DFT results

InGa3AlSb5 (space group #8), -1.5% axial strain in the [1-100] direction by PET-MAD-S 1.6 (machine-learned potential) => atomic volume 30.0 Å³/atom